DFT results

β-ZrF4(-111), reaction Zr(C2H5)* + 3 F* → Zr vacancy + ZrF3(C2H5)(g) at a top Zr atom (originally bonded to 6 F), 1.80 nm² cell | RPBE//r2SCAN+rVV10 (remark: not checked against measurements) | energy cost of releasing the etch product from the surface into the gas phase 0.31 eV
copper at a Σ5 coincidence-site-lattice symmetric tilt boundary in fcc Rh, (210) plane and [001] tilt axis, with 1.24 solute atoms per square nanometre | RPBE (remark: the same calculation in r2SCAN missed its lab check) | E_seg at the most stable site (reference: most stable site in bulk Rh, negative = bound) -0.20 eV
aqueous conversion of [Ag(C3H4N2)(OH)] (linear, singlet, ligand bound by 1 ring N, protonated at ring N) to [Ag(C3H3N2)(H2O)] (linear, singlet, ligand bound by 1 ring N), balanced by liquid water; ligand, in any protonation state: pyrazole | PBE0-D3(BJ)/SMD//B3LYP-D4 with no outer waters (remark: not checked against measurements) | standard-state Gibbs free energy change (25 °C) 10.3 kJ/mol
beta′-AgZn (Pm-3m) | PBEsol + Boltzmann transport (remark: the same calculation in r2SCAN missed its lab check) | electron-phonon resistivity ρe-ph at T = 295 K 5.23 μΩ-cm | electron-phonon resistivity ρe-ph at T = 373 K 6.66 μΩ-cm | electron-phonon resistivity ρe-ph at T = 673 K 12.1 μΩ-cm
the aqueous cleavage of the Si-Si bond of Si(OH)2F-SiH3 (a cluster model of silicon) by HF2⁻, 3 further explicit waters, etchant at 1 mol/L, associative path | DLPNO-CCSD(T)/CBS//B3LYP-D4 plus ωB97M-V/SMD solvation (remark: this method missed its lab check; in ωB97M-V/SMD it lies below a neighboring minimum, so is no barrier from that side) | ΔG‡ for H transfer via TS3 measured from the separated reactants at 25 °C 42.6 kJ/mol
aqueous-phase hydrolysis of the In-O linkage by water in the InF2(H2O)-OIn(OH)2(H2O) cluster representing In2O3, extra explicit H2O: 3, medium: pure water, reaction: hydrolysis | LC-ωPBE-D3(BJ)/SMD//B3LYP-D4 (remark: this method missed its lab check; the change with temperature is unreliable; the metal has fewer neighbors than in many solids, so may react far more easily than its film; the metal may hold too few waters; ωB97M-V's barriers on metals are below measured ones; forms with a further bridge, which can be much lower, were left out) | log10 of the per-bond transition state theory rate in s⁻¹ at 80 °C in pure H2O 5.6 | log10 of the per-bond transition state theory rate in s⁻¹ at 160 °C in pure H2O 6.8
polar orthorhombic (Pca21) Hf0.5Zr0.5O2 with Sc on 6.25% of the cation sites and Ta on 6.25% of the cation sites, stress-free, one quasi-random Hf14Zr14Sc2Ta2O64 cell, single domain, axis 1 the long one and 3 along the polarization as counted from fluorite | DFT-HSE06 (remark: not checked against measurements) | elastic constant C44 93 GPa | elastic constant C55 85 GPa | elastic constant C66 127 GPa
amorphous Ga-Zn oxide (Ga:Zn = 2:1), Zn atom (neighbours O at 1.94, 1.99, 2.02 and 2.02 Å; nearest metal Zn at 2.89 Å; 4.64 Å from the defect) at an O vacancy (charge +1; the missing O was bonded to 2 Ga and 1 Zn; nearest metals Ga at 1.5 Å, Zn at 2.3 Å, Ga at 2.4 Å, Ga at 3.0 Å and Ga at 3.1 Å) | DFT-r2SCAN (remark: a learned potential made the glass; this form is never the stable one in HSE06) | s-orbital spin population in the atom's PAW sphere 0.003 electrons | p contribution to the atom's net spin in its projector augmented-wave (PAW) sphere 0.002 electrons | d-orbital spin population in the atom's PAW sphere 0.002 electrons
CH3NH2* → CH3NH* + H* on the Al-terminated RuAl(100) surface | optB88-vdW//rev-vdW-DF2 (remark: the same calculation in rev-vdW-DF2 missed its lab check) | transition-state energy referenced to the vapor-phase reactant -0.12 eV
[Cr(OH)4(H2O)2]- in aqueous media, oct., spin mult. 4 | ωB97M-V/SMD//B3LYP-D4 with no outer waters | orbital energy of the HOMO -8.835 eV | LUMO level (possibly a diffuse orbital) 0.729 eV | gas-to-solution transfer energy (continuum solvent model) -387.0 kJ/mol | dipole moment in the center-of-mass frame 5.25 D
substitutional Zn at the Co site 4.1 Å below the Al/Co-terminated CoAl(110) surface | r2SCAN+rVV10 on rescaled rev-vdW-DF2 geometries (remark: the same calculation in rev-vdW-DF2 missed its lab check on pure metals; the slab may have a lower magnetic state) | E_f(Zn_Co) vs. solid Zn and FM bulk Co 1.68 eV
gas-phase reaction Si(CH3)3(NHSi(CH3)3) + SiF(OSiH3)3 → SiF(CH3)3 + Si(CH3)3(NHSi(OSiH3)3), second reactant: a molecular model of a fluoride; surface modeled: silica | ωB97M-V//ωB97X-D3(BJ) (remark: not checked against measurements; part of the path wasn't followed, so the barrier may be higher) | Δ‡H at 298 K (singlet PES, referenced to separated reactants) 83.2 kJ/mol